Within CHGNet 0.3.0 (machine-learned potential), KO3Br (R3m) (-1% biaxial strain in the (0001) plane) is found to have a strain energy E_s of 0.318 meV atom⁻¹ and an avg. in-plane stress (+ = tension) of -0.274 GPa.

Within PBE+U, tetragonal vanadium dioxide (I4₁/amd) (P = 3 GPa) is found to have a net magnetization of 0.33 μ_B/atom.

rhombohedral Zn₆SSe₅ (R3) was studied in SevenNet-l3i5 (machine-learned potential), where its single-crystal elastic constant C44 equals 18.80 GPa, its polycrystalline Poisson's ratio ν (Hill average) equals 0.331, its aggregate compressional wave velocity V_P equals 4.267 km s⁻¹, its isotropic aggregate V_S equals 2.143 km s⁻¹ and its elastic-constant Debye temperature T_D equals 251.2 K.

B2 nickel monoaluminide (-1% biaxial strain parallel to (110)) was studied in MS2, where its D(E) averaged from about 0.2 eV below to about 0.2 eV above E_F equals 0.404 states/eV per atom, its mean magnitude of the group velocity on the Fermi surface equals 7.119 10⁵ m/s, its strain energy E_s equals 2.404 meV atom⁻¹ and its avg. in-plane stress (+ = tension) equals -3.687 GPa.